First-principles data

Crystal & Space group & Method & Result \\
\hline
BiCsS2 & No. 160 & r²SCAN & lattice constant a 4.174 Å; lattice constant c 24.49 Å; density 5.474 g/cm³; mean distance to the nearest neighbour 3.016 Å \\
Zn3Mg2O5 & No. 139 & r²SCAN & lattice constant a 3.005 Å; lattice constant c 21.22 Å; density 5.628 g/cm³; mean distance to the nearest neighbour 2.115 Å; shortest distance from Zn to its first shell of neighbours 2.115 Å; longest distance from Zn to its first shell of neighbours 2.145 Å \\